Calculated properties

r2SCAN run on SeSiTi [#129] (remark: doubtful: it relaxed to a cell whose proportions differ from the given one's by over 8%) finished: lowest optical phonon at the zone centre (negative if imaginary) = 99.97 cm⁻¹
LDA run on tetragonal CHN, at 1.5 GPa finished: lowest optical phonon at the zone centre (negative if imaginary) = 299.1 cm⁻¹
r2SCAN run on Al4GeNi5 [#123] finished: lowest optical phonon at the zone centre (negative if imaginary) = 69.24 cm⁻¹
PBEsol run on MoP2Re [#194] finished: lowest optical phonon at the zone centre (negative if imaginary) = 83.60 cm⁻¹